With MACE-MPA-0 (machine-learned potential), we obtain for Al6Zn3Nb4Si3 in Pmm2 (biaxial ε∥ = +2%, (010) plane) a volume of 15.3 Å³/atom.
Calculations on CuAlTe2 in I-42d with PBEsol yield a volume of 26.9 Å³/atom.